DFT results

[PBEsol+D3] CuSnO2 (space group P4mm) (remark: doubtful: it includes the strain energy of another functional's geometry): heat of formation = -0.82 eV/atom
[PET-OMat-S (machine-learned potential)] Al3As2Sb (space group P3m1): heat of formation = -0.34 eV/atom
[BLYP] Tl2Na8Cl7FBr2 (space group Pm) (remark: doubtful: it includes the strain energy of another functional's geometry): heat of formation = -1.87 eV/atom
[PET-OMat-S+D3(BJ) (machine-learned potential)] SnGeSb4Se8 (space group Cm): heat of formation = -0.30 eV/atom
[PET-MAD-S 1.6 (machine-learned potential)] Ti2VC2N (space group I4mm): heat of formation = -1.21 eV/atom
[r²SCAN+rVV10] chalcopyrite MgSiAs2 (space group I-42d): heat of formation = -0.41 eV/atom
[GGA-PBE] Pt3AuBi2Sn2 (space group P3m1): heat of formation = -0.32 eV/atom
[GGA-PBEsol] Mg6SiSn2 (space group Immm) (remark: doubtful: it includes the strain energy of another functional's geometry): heat of formation = -0.18 eV/atom
[GGA-PBEsol] Al4As2PSb (space group Pm): heat of formation = -0.35 eV/atom
[optB88-vdW] PdTiSi2 (space group Pmc21) (remark: doubtful: it includes the strain energy of another functional's geometry): heat of formation = -0.36 eV/atom
[RPBE] PdNa2H4 (space group I4/mmm): heat of formation = -0.21 eV/atom
[GGA-PBEsol] half-Heusler FeTaSb (space group F-43m): heat of formation = -0.36 eV/atom
[GGA-PBE] SnCdO3 (space group R32) (remark: doubtful: it includes the strain energy of another functional's geometry): heat of formation = -1.26 eV/atom
[PET-OMat-S (machine-learned potential)] SnSiC2 (space group R3m): heat of formation = 0.40 eV/atom
[GGA-PBEsol] GaZn3BN4 (space group Cc): heat of formation = -0.17 eV/atom
[PW91] Nb2LiNaO6 (space group R3) (remark: doubtful: it includes the strain energy of another functional's geometry): heat of formation = -2.60 eV/atom